Calculated properties

C (space group Fd-3m), Ge on C's site next to Mg on C's site, charge +1, spin 1/2, about Cs symmetry, nucleus: C with 4 C at 1.49 to 1.54 Å, 2.42 Å from the atom with the most spin by r2SCAN on HSE06 geometries (remark: in a test radical the isotropic part was over 25% off the all-electron value) -> isotropic ¹³C hyperfine coupling a 6.38 MHz, axial ¹³C hyperfine coupling b (A∥ = a + 2b) 2.34 MHz
4H-SiC (space group P63mc), N on C's site next to Ti on Si's site, 4H polytype, charge 0, spin 1/2, on the hexagonal site of C and the quasi-cubic site of Si, about Cs symmetry, nucleus: C with 3 Si at 1.85 Å and 1 Ti at 2.13 Å, 2.13 Å from the atom with the most spin by r2SCAN on HSE06 geometries (remark: in a test radical the isotropic part was over 25% off the all-electron value) -> isotropic ¹³C hyperfine coupling a -13.2 MHz, axial ¹³C hyperfine coupling b (A∥ = a + 2b) -0.83 MHz